Calculated properties

When an O atom (bonded to 2 In and 2 Ga; 3.79 Å from the defect) at interstitial H (charge -1; as a hydroxyl; nearest metals In at 2.6 Å, In at 2.7 Å, Ga at 2.9 Å, Ga at 3.0 Å and Ga at 3.2 Å) in amorphous In-Ga oxide (In:Ga = 1:2) is calculated with DFT-r2SCAN (remark: such values missed their lab check; a learned potential made the glass; metals trap two of the electrons, and in HSE06 such forms are almost never as stable as charge +1; includes a lasting rearrangement of the glass), the ¹⁷O NMR quadrupolar coupling parameter C_Q is 1.98 MHz and the quadrupolar asymmetry parameter η_Q is 0.10.
We ran DFT-r2SCAN on an O atom (bonded to 2 In and 1 Ga; 2.78 Å from the defect) at an O vacancy holding two H (charge +2; as one H on metal and a hydroxyl; the missing O was bonded to 3 In and 1 Zn; nearest metals In at 1.9 Å, In at 2.3 Å, Zn at 2.6 Å, In at 2.8 Å and In at 3.4 Å) in amorphous InGaZnO_x (In/Ga/Zn molar ratio 10/1/1) (remark: such values missed their lab check; a learned potential made the glass) and found that its ¹⁷O NMR quadrupolar coupling parameter C_Q is 3.98 MHz and its quadrupolar asymmetry parameter η_Q is 0.46.
We ran LAK on r2SCAN geometries on an O atom (bonded to 1 In, 1 Ga and 1 Zn; 1.94 Å from the defect) at interstitial H (charge -1; as a hydroxyl; nearest metals Ga at 2.4 Å, Zn at 2.4 Å, Ga at 2.6 Å, In at 2.8 Å and Zn at 2.9 Å) in amorphous InGaZnO_x (In/Ga/Zn molar ratio 2/2/1) (remark: such values missed their lab check; a learned potential made the glass; it may ionize in a larger cell; metals trap two of the electrons, and in HSE06 such forms are almost never as stable as charge +1) and found that its ¹⁷O NMR quadrupolar coupling parameter C_Q is 4.00 MHz.
We ran LAK on r2SCAN geometries on an O atom (bonded to 1 In and 2 Ga; 2.72 Å from the defect) at interstitial H (charge +1; as a hydroxyl; nearest metals In at 2.7 Å, In at 2.7 Å, Ga at 2.9 Å, In at 3.6 Å and Ga at 4.0 Å) in underdense amorphous InGaZnO₄ of density 5.53 g/cm³ (remark: such values missed their lab check; a learned potential made the glass) and found that its ¹⁷O NMR quadrupolar coupling parameter C_Q is -4.60 MHz.
When an O atom (bonded to 1 In, 1 Ga and 2 Zn; 3.97 Å from the defect) at interstitial H (charge +1; as a hydroxyl; nearest metals Ga at 2.4 Å, Zn at 2.6 Å, In at 2.6 Å, Ga at 3.1 Å and Ga at 3.5 Å) in amorphous In-Ga-Zn oxide (In:Ga:Zn = 1:1:4) is calculated with HSE06 on r2SCAN geometries (remark: such values missed their lab check; a learned potential made the glass; the sign means little, as η is near 1), the ¹⁷O NMR quadrupolar coupling parameter C_Q is 2.94 MHz.
When an O atom (bonded to 3 In and 1 Zn; 3.26 Å from the defect) at an O vacancy holding two H (charge +2; as one H on metal and a hydroxyl; the missing O was bonded to 4 In and 1 Zn; nearest metals Zn at 2.0 Å, In at 2.3 Å, In at 2.6 Å, In at 2.7 Å and In at 2.8 Å) in amorphous ternary oxide containing indium and zinc in a mole ratio of 5 to 1 is calculated with DFT-r2SCAN (remark: such values missed their lab check; a learned potential made the glass; the sign means little, as η is near 1), the ¹⁷O NMR quadrupolar coupling parameter C_Q is -1.63 MHz and the quadrupolar asymmetry parameter η_Q is 0.92.
When an O atom (bonded to 3 Ga; 2.60 Å from the defect) at an O vacancy holding one H (charge -1; as H on metal; the missing O was bonded to 2 Ga and 2 Zn; nearest metals Ga at 1.4 Å, Ga at 1.7 Å, Ga at 2.1 Å, Ga at 3.0 Å and Ga at 3.6 Å) in amorphous ternary oxide containing gallium and zinc in a mole ratio of 5 to 1 is calculated with HSE06 on r2SCAN geometries (remark: such values missed their lab check; a learned potential made the glass; metals trap two of the electrons, and in HSE06 such forms are almost never as stable as charge +1; the sign means little, as η is near 1), the ¹⁷O NMR quadrupolar coupling parameter C_Q is 5.07 MHz.
When an O atom (bonded to 3 In; 2.93 Å from the defect) at interstitial H (charge +1; as a hydroxyl; nearest metals In at 2.6 Å, In at 2.6 Å, In at 2.9 Å, In at 3.0 Å and In at 3.2 Å) in amorphous form of In₂O₃ is calculated with LAK on r2SCAN geometries (remark: such values missed their lab check; a learned potential made the glass), the ¹⁷O NMR quadrupolar coupling parameter C_Q is 4.44 MHz.
We ran LAK on r2SCAN geometries on an O atom (bonded to 1 In, 1 Ga and 2 Zn at 1.87 to 2.15 Å) in amorphous InGaZnO_x (In/Ga/Zn molar ratio 2/1/2) (pristine, quenched model 4) (remark: such values missed their lab check; a learned potential made the glass) and found that its ¹⁷O NMR quadrupolar coupling parameter C_Q is -1.43 MHz.
We ran LAK on r2SCAN geometries on an O atom (bonded to 3 In and 1 Ga; 3.89 Å from the defect) at interstitial H (charge -1; as H on metal; nearest metals In at 1.9 Å, In at 1.9 Å, Zn at 2.7 Å, In at 3.2 Å and In at 3.3 Å) in amorphous InGaZnO_x (In/Ga/Zn molar ratio 3/2/1) (remark: such values missed their lab check; a learned potential made the glass; usually not the lowest form at this charge) and found that its ¹⁷O NMR quadrupolar coupling parameter C_Q is -1.20 MHz.
We ran LAK on r2SCAN geometries on an O atom (bonded to 3 In and 1 Ga; 3.84 Å from the defect) at interstitial H (charge -1; as a hydroxyl; nearest metals Zn at 2.2 Å, In at 2.4 Å, In at 2.6 Å, In at 2.7 Å and Ga at 3.0 Å) in amorphous In-Ga-Zn oxide (In:Ga:Zn = 3:1:2) (remark: such values missed their lab check; a learned potential made the glass; metals trap two of the electrons, and in HSE06 such forms are almost never as stable as charge +1) and found that its ¹⁷O NMR quadrupolar coupling parameter C_Q is -4.00 MHz.
When an O atom (bonded to 3 Ga at 1.83 to 2.02 Å) in amorphous Ga2O3 (defect-free, quenched sample 2) is calculated with r2SCAN with semicore states (remark: such values missed their lab check; a learned potential made the glass), the ¹⁷O NMR quadrupolar coupling parameter C_Q is 5.80 MHz.